DFT results

We ran r²SCAN on V17Si40 in P1 and found that its density is 4.46 g/cm³, its energy above competing phases is 78 meV/atom, its cohesive energy is 5.01 eV/atom and its states at Fermi level is 0.51 per eV per atom.
When MnPt₂Zn₂Al₂ in R-3m, rhombohedral is calculated with r²SCAN, the density is 9.79 g/cm³, the energy above competing phases is 7 meV/atom, the cohesive energy is 4.24 eV/atom and the states at Fermi level is 0.31 per eV per atom.
When CsLi₂Bi in R-3m, rhombohedral is calculated with r2SCAN+rVV10, the density is 4.46 g/cm³, the energy above competing phases is 76 meV/atom, the cohesive energy is 2.18 eV/atom and the states at Fermi level is 0.01 per eV per atom.
When MgTiVO₄ in P4₁22, tetragonal is calculated with r2SCAN+U, the density is 4.08 g/cm³ and the energy above competing phases is -5 meV/atom.
We ran r2SCAN+rVV10 on KIr₄Al₃As in P4/nmm, tetragonal and found that its density is 10.81 g/cm³, its energy above competing phases is 25 meV/atom, its cohesive energy is 5.87 eV/atom and its states at Fermi level is 0.15 per eV per atom.
We ran r²SCAN on CsCuThTe₃ in Cmcm, orthorhombic and found that its density is 6.03 g/cm³ and its cohesive energy is 4.10 eV/atom.
When Mg₃BiN in P6₃/mmc, hexagonal is calculated with r²SCAN, the density is 5.66 g/cm³, the energy above competing phases is -16 meV/atom and the cohesive energy is 3.08 eV/atom.
We ran r2SCAN+rVV10 on Pb7LaGdTh7Cl48 in P1 and found that its density is 4.25 g/cm³, its energy above competing phases is 84 meV/atom and its cohesive energy is 4.31 eV/atom.
When Pr₂ScGaO₆ in P2₁/c, monoclinic is calculated with r²SCAN, the density is 6.59 g/cm³ and the energy above competing phases is 12 meV/atom.
We ran r²SCAN on NdBe₂BN₃H in P-62c, hexagonal and found that its density is 4.59 g/cm³ and its energy above competing phases is 118 meV/atom.
We ran r2SCAN+rVV10 on defect chalcopyrite CdAl2Te4 in I-4 and found that its density is 4.97 g/cm³, its energy above competing phases is -26 meV/atom and its cohesive energy is 3.25 eV/atom. Measurements on it find a density of 5.1 g/cm³ (defect chalcopyrite, structure uncertain).
We ran r2SCAN+rVV10 on β-HgS in F-43m, cubic and found that its density is 7.54 g/cm³, its energy above competing phases is 42 meV/atom and its cohesive energy is 2.11 eV/atom. Measurements on it find a density of 7.75 g/cm³ (black, cubic) and a cohesive energy of 95 kcal/mol (four-coordinate structure).
When CuO in P42/mmc is calculated with r2SCAN+U+rVV10, the density is 6.18 g/cm³ and the energy above competing phases is 14 meV/atom. Measurements on CuO (C2/c) find a density of 6.48 g/cm³.
When alpha-MnTe in P6₃/mmc, hexagonal is calculated with r²SCAN, the density is 6.19 g/cm³, the energy above competing phases is 48 meV/atom and the cohesive energy is 3.31 eV/atom. Experiment gives it a density of 6 g/cm³ (hexagonal, 298 K) and a cohesive energy of 585 kJ/mol, or 3.03 eV per atom (heats of formation).
We ran r2SCAN+rVV10 on CdGeN2 in I-42d and found that its density is 6.81 g/cm³, its energy above competing phases is 9 meV/atom and its cohesive energy is 3.88 eV/atom.
When Al₂Si₂O₇ in P2₁/c, monoclinic is calculated with r²SCAN, the density is 3.58 g/cm³, the energy above competing phases is 53 meV/atom and the cohesive energy is 6.41 eV/atom. As measured, Al2Si2O7 (metakaolinite) has a density of 2.6 g/cm³ (298 K).
We ran r2SCAN+rVV10 on LiZn₁₀GaGe₈Se₁₆S₁₂ in C2, monoclinic and found that its density is 4.42 g/cm³, its energy above competing phases is 49 meV/atom and its cohesive energy is 3.40 eV/atom.
When La₂Pd₅Si₂ in P4/mmm, tetragonal is calculated with r²SCAN, the density is 8.64 g/cm³, the cohesive energy is 5.10 eV/atom and the states at Fermi level is 0.454 per eV per atom.
When Li2AlB4 in R-3m is calculated with r²SCAN, the density is 1.92 g/cm³, the cohesive energy is 4.69 eV/atom and the states at Fermi level is 0.174 per eV per atom.
We ran r²SCAN on NiPd₃Ge₄ in P2₁/m, monoclinic and found that its density is 8.97 g/cm³, its energy above competing phases is 17 meV/atom, its cohesive energy is 4.42 eV/atom and its states at Fermi level is 0.28 per eV per atom.
We ran r²SCAN on garnet-type Li₃Y₃Te₂O₁₂ and found that its density is 5.27 g/cm³, its energy above competing phases is -33 meV/atom and its cohesive energy is 5.35 eV/atom.
We ran r²SCAN on Ta2VSnC2S2 in R-3m and found that its density is 8.54 g/cm³, its energy above competing phases is 164 meV/atom, its cohesive energy is 6.30 eV/atom and its states at Fermi level is 0.39 per eV per atom.
When PdCu₄₇Ge₆ in P1, triclinic is calculated with r²SCAN, the density is 9.07 g/cm³, the energy above competing phases is 27 meV/atom, the cohesive energy is 3.89 eV/atom and the states at Fermi level is 0.31 per eV per atom.
We ran r2SCAN+rVV10 on AlPH₄Cl₄ in Pnma, orthorhombic and found that its density is 1.80 g/cm³ and its cohesive energy is 3.16 eV/atom.
We ran r2SCAN+U on Sr₇CrTa₄V₄O₂₄ in P222, orthorhombic and found that its density is 6.70 g/cm³ and its energy above competing phases is 33 meV/atom.
We ran r2SCAN+U+rVV10 on Ni₂GeRe₂TeO₁₄ in P-31c, trigonal and found that its density is 6.04 g/cm³ and its energy above competing phases is 18 meV/atom.
When double perovskite Ba₂CaTeO₆ is calculated with r²SCAN, the density is 6.01 g/cm³, the energy above competing phases is -93 meV/atom and the cohesive energy is 5.18 eV/atom. In experiments on Ba2CaTeO6 (Fm-3m), the density is 6.04 g/cm³ (perovskite-type, X-ray density).
We ran r²SCAN on Mg₂BeAsBr₃ in P-3m1, trigonal and found that its density is 3.77 g/cm³, its energy above competing phases is 4 meV/atom and its cohesive energy is 3.27 eV/atom.
We ran r2SCAN+rVV10 on GeSi₄As in R-3m, rhombohedral and found that its density is 3.49 g/cm³, its energy above competing phases is 61 meV/atom, its cohesive energy is 4.38 eV/atom and its states at Fermi level is 0.13 per eV per atom.
When Ti₁₀GaSb₆ in P-31m, trigonal is calculated with r²SCAN, the density is 6.80 g/cm³, the energy above competing phases is 5 meV/atom, the cohesive energy is 4.39 eV/atom and the states at Fermi level is 0.65 per eV per atom.
We ran r2SCAN+rVV10 on HgZnGa3As3Se2 in P1 and found that its density is 6.04 g/cm³, its energy above competing phases is 31 meV/atom and its cohesive energy is 3.07 eV/atom.
We ran r²SCAN on CaYSc₄O₈ in P2₁/m, monoclinic and found that its density is 4.42 g/cm³, its cohesive energy is 6.87 eV/atom and its states at Fermi level is 0.157 per eV per atom.